| formula | theory | remark | energy difference E(surface bonds broken) − E(lowest intact form) [eV] |
|---|---|---|---|
| a 3-atom Mn cluster on bare β-Mo2N(001) | GGA-PBEsol | the same calculation in r2SCAN+rVV10 missed its lab check; reactions weren't searched for, so a lower one may exist | -0.68 |
| adsorbed Fe cluster of size n = 3 on Ti(0001) | GGA-PBEsol | the slab's magnetism may be an artefact; the same calculation in r2SCAN+rVV10 missed its lab check; reactions weren't searched for, so a lower one may exist | -0.57 |
| cluster of 5 niobium atoms on adsorbate-free CoSi2(111) whose surface is a Si-Co-Si trilayer | r2SCAN+rVV10 | this method missed its lab check; reactions weren't searched for, so a lower one may exist | -0.29 |
| adsorbed titanium cluster of 6 atoms on single-layer MoSe2 | r2SCAN+rVV10 | this method missed its lab check; reactions weren't searched for, so a lower one may exist | -3.23 |